[r2SCAN meta-GGA] La₂Rh₃IrSb₄ (P4̄m2): La 5d projected DOS at the Fermi level (states/eV per La atom) = 0.72, La 4f projected DOS at the Fermi level (states/eV per La atom) = 0.11, Rh 4d projected DOS at the Fermi level (states/eV per Rh atom) = 0.49, Ir 5d projected DOS at the Fermi level (states/eV per Ir atom) = 0.69, Sb 5s projected DOS at the Fermi level (states/eV per Sb atom) = 0.063, Sb 5p projected DOS at the Fermi level (states/eV per Sb atom) = 0.31
[r2SCAN meta-GGA] LaIr₄In (F4̄3m): La 5d projected DOS at the Fermi level (states/eV per La atom) = 0.45, La 4f projected DOS at the Fermi level (states/eV per La atom) = 0.092, Ir 5d projected DOS at the Fermi level (states/eV per Ir atom) = 1.42, In 5s projected DOS at the Fermi level (states/eV per In atom) = 0.19, In 5p projected DOS at the Fermi level (states/eV per In atom) = 0.15